Calculated properties

At the PBEsol level, monoclinic wolframite NbO₄Sc shows an energy of formation of -3.2 eV/atom.
According to HSE03+SOC, Al₄NSb₃ (No. 121) has a theoretical smallest direct gap of 0.641 eV.
At the r2SCAN level, GaNbO₄ (No. 119) shows a density of 5.155 g/cm³, a mean distance to the nearest neighbour of 1.967 Å, a lattice constant a of 3.826 Å, a lattice constant c of 9.972 Å and a mean distance from the Ga site to its 6 nearest neighbours of 2.004 Å.
According to B3PW91, Br₆CsLiRbRh (No. 156) (under biaxial strain of -1.5% in the (112̄0) plane) has a theoretical band gap of 3.2 eV.